DFT results

DFT-PBE gives Mg2CdZnO4 (P3m1) a ΔE_f of -1.9 eV/atom.
DFT-PBEsol gives Sb substituting for Se in RbAu3Se2 (P-3m1) (25% Sb) (remark: doubtful) a unit-cell edge length a of 5.818 Å, a c of 5.878 Å and a relative change in mean atomic volume of 2.020 %.
GFN1-xTB (tight binding) gives a neutral Ge vacancy (site 2 of 5) in ordered Si₀.₅Ge₀.₅ (Cm) (30-atom cell) a theoretical occupied-unoccupied gap of 0.000 eV.
DFT-PBEsol gives Ru2SnSeS2 (Pc) a minimum nearest-neighbour distance of 2.255 Å.
HSE06@PBE gives ordered Sn₀.₂₅Si₀.₂₅Ge₀.₅(110) (I4̄2d) (4.1 Å film, hydrogen-capped) a theoretical VBM–CBM gap of 2.5 eV.
MACE-MPA-0 (machine-learned potential) predicts that Cd₃Se₂S(010) (Cmc2₁) (3.7 Å film) has a γ_surf of 0.2 J m⁻².
DFT-PBE predicts that NbTa₂N₃ (Pmc2₁) has a unit-cell edge length a of 2.922 Å, a b-axis length of 9.063 Å and a c of 5.235 Å.
MACE-MPA-0 (machine-learned potential) predicts that ordered Ge₀.₅Si₀.₅O₂(100) (P4̄2₁m) (4.4 Å film) has a γ_surf of 0.3 J m⁻².